Within DFT (PBE), rhombohedral Li2NbBiO6 [R3] is found to have a computed VBM–CBM gap of 1.50 eV.